Within DFT (r2SCAN), copper indium gallium oxide (Cu4In3GaO8) in P2/m is found to have a conduction-band effective mass of 0.49 m0. La3ReO8 in Cmcm was studied in DFT (PBEsol) (remark: doubtful), where its conduction-band effective mass equals 2.99 m0. Be2GaN2Cl in P-6m2 (on the lattice of Be2LuN2Cl) was studied in DFT (PBE), where its conduction-band effective mass equals 0.24 m0. Within DFT (LDA), Mo4Se5Te3 in Pm (remark: doubtful) is found to have a conduction-band effective mass of 0.74 m0. molybdenum tungsten telluride (MoWTe4) in P-6m2 was studied in rev-vdW-DF2, where its conduction-band effective mass equals 0.46 m0. LiAgCO3 in P1 (P1 order with 67% unlike pairs) was studied in DFT (PBEsol), where its conduction-band effective mass equals 0.97 m0. Within TPSS, GeSi7C8 in Pm (on the lattice of SnSi7C8) is found to have a conduction-band effective mass of 0.35 m0. A sheet of MoS2 (+2.4% biaxial strain in its plane) was studied in DFT (r2SCAN), where its conduction-band effective mass equals 0.38 m0. Within DFT (PBEsol), magnesium cadmium zinc oxide (MgCd2Zn3O6) in Cm (+3.6% biaxial strain in the (100) plane, other dimensions held) is found to have a conduction-band effective mass of 0.11 m0. rhombohedral Al4C3 was studied in WC, where its conduction-band effective mass equals 0.34 m0. Within DFT (PBE), lead hafnium titanium oxide (Pb2HfTiO6) in R3m is found to have a conduction-band effective mass of 1.29 m0. Al6P5As in P-4m2 was studied in DFT (LDA), where its conduction-band effective mass equals 0.31 m0.